rhombohedral La₂NiMnO₆ (R3̄), T/K = 600
functional: r²SCAN+U
frequency below which phonons contribute 50% of κ_L: 112 cm^-1
frequency below which phonons contribute 90% of κ_L: 427 cm^-1

Zr₂CuSb₃ (P4̄m2)
functional: r2SCAN meta-GGA
Fermi-surface rms of the electron group velocity: 0.53 ×10⁶ m/s
logarithmic moment ω_ln of the Eliashberg function: 13 meV
coupling-weighted RMS phonon energy: 15 meV
EPC constant λ × second moment of the phonon energy ⟨ω²⟩: 87 meV²
median phonon energy weighted by α²F(ω)/ω: 12 meV
high-energy cut-off of the phonon spectrum: 25 meV

MgSe (R3m), T/K = 300
functional: r²SCAN+rVV10
frequency below which phonons contribute 50% of κ_L: 58 cm^-1
frequency below which phonons contribute 90% of κ_L: 104 cm^-1

BiP₃O₉ (C222₁), n-type conduction
functional: HSE06 + SOC
Seebeck coefficient at 300 K and a carrier concentration of 1e+18 cm⁻³: -668 μV/K
Seebeck coefficient at 300 K and a carrier concentration of 1e+19 cm⁻³: -470 μV/K
Seebeck coefficient at 300 K and a carrier concentration of 1e+20 cm⁻³: -275 μV/K
Seebeck coefficient at 300 K and a carrier concentration of 1e+21 cm⁻³: -102 μV/K

La₄Bi₂O₉ (P1), positive charge carriers (holes)
functional: HSE06 + SOC
Seebeck coefficient at 600 K and a carrier concentration of 1e+18 cm⁻³: 721 μV/K
Seebeck coefficient at 600 K and a carrier concentration of 1e+19 cm⁻³: 523 μV/K
Seebeck coefficient at 600 K and a carrier concentration of 1e+20 cm⁻³: 324 μV/K
Seebeck coefficient at 600 K and a carrier concentration of 1e+21 cm⁻³: 126 μV/K

NaLi₂AsO₄ (Pmn2₁), T/K = 600
functional: r2SCAN meta-GGA
cubic-to-harmonic force ratio in percent at classical thermal displacements: 26
four-phonon share of heat-carrying phonon scattering in per cent: 20
percentage of lattice thermal conductivity from wave-like tunnelling: 24

TiIrZnAl (F4̄3m), T/K = 300
functional: r2SCAN meta-GGA
cubic-to-harmonic force ratio in percent at classical thermal displacements: 14
four-phonon share of heat-carrying phonon scattering in per cent: 23
percentage of lattice thermal conductivity from wave-like tunnelling: 4

BaEr2O4 (Pnma)
functional: r2SCAN meta-GGA
remark: 4f levels left out
calculated E_g: 3.83 eV